DFT results

Formula, Space group, System, Method, Remark, ²⁹Si HFC A_xx (principal value of smallest magnitude) [MHz], ²⁹Si principal hyperfine coupling constant (intermediate in magnitude) [MHz], ²⁹Si HF tensor principal value A_ii (largest in magnitude) [MHz]
c-silicon, -, "Y at an interstitial site (Y_i), charge 0, spin 3/2, about Td symmetry, nucleus: Si with 4 Si at 2.33 to 2.50 Å and 1 Y at 2.84 Å, 2.84 Å from the atom with the most spin, mean of 6 alike", HSE, the ground state is unsure; probably depends on the cell's size; the isotropic part lacks core polarization, 2.85, 3.36, -5.06
β-Si3N4, P63/m, "Si on N's site next to interstitial H, charge -1, spin 1/2, on the N site with 3 Si at a mean 1.74 Å, about C1 symmetry, nucleus: Si with 3 N at 1.71 to 1.79 Å and 1 Si at 2.14 Å, 2.14 Å from the atom with the most spin", HSE, this charge is never the stable one; the isotropic part lacks core polarization, 18.8, 23.9, 27.8
4H-SiC, P63mc, "P on Si's site next to interstitial N, 4H polytype, charge +1, spin 1/2, on the quasi-cubic site of Si, about C1 symmetry, nucleus: Si with 4 C at 1.82 to 1.89 Å, 1.82 Å from the atom with the most spin", HSE, the isotropic part lacks core polarization, 30.5, 31.1, 34.3
alpha-quartz silica, -, "Sb incorporated on the Si sublattice (SbSi), charge 0, spin 1/2, about C1 symmetry, nucleus: Si with 4 O at 1.60 to 1.63 Å, 3.08 Å from the atom with the most spin", HSE, the isotropic part lacks core polarization, 9.01, 10.5, 11.3